Computed values

MEAM (force field) predicts that Co7 Fe9 (No. 221) (uniaxial [110] strain of -2.4%, laterally clamped) has a strain energy per atom of 8.348 meV per atom and an applied uniaxial stress (σ > 0 for tension) of -9.828 GPa.
PBEsol+D3(BJ) predicts that Cs2 Se5 (No. 19) (remark: doubtful: the k-points may have missed a band edge, or a crossing of bands) has a m_e* of 1.15 m0.
GGA-PBEsol gives Ba3 Nb2 O9 Pb1 (No. 194) ((0001)-plane biaxial strain: -1%) a volume of 16.4 Å³ per atom.
Experiment gives SnS2 (P-3m1) a band gap of 2.22 eV (single crystal, n-type, grown by chlorine vapor transport). DFT-LDA gives 2H-tin disulfide (No. 164) (shear strain of +2.25% between the [112̄0] and [0001] directions) (remark: doubtful: the k-points may have missed a band edge, or a crossing of bands) a calculated E_g of 1.03 eV.